DFT results

GGA-PBEsol run on ReSeTe (110) surface [F-43m], 9.0 Å film finished: theoretical band gap = 0.00 eV
HSE run on Cd4Zn6Te3SSe6 [Pm] (remark: doubtful: it includes the strain energy of another functional's geometry) finished: energy relative to the composition-weighted average of Cd2Zn3S2Se3 and Cd2Zn3Te2Se3 in their R3m forms = 13.91 meV atom⁻¹